With PBEsol, we obtain for N solute at a symmetric Σ11 (113)/[1-10] tilt boundary in BCC Mo (number of solute atoms per unit GB area = 1.01 nm⁻²) (remark: the same calculation in r2SCAN missed its lab check) a segregation energy from its most stable site in bulk Mo (negative if bound) (most stable site) of -2.49 eV.